* Cs₂HgClBr₃(1 0 0) [Immm, no. 71], film 5.4 angstroms in thickness: HSE calculated E_gap 2.78 eV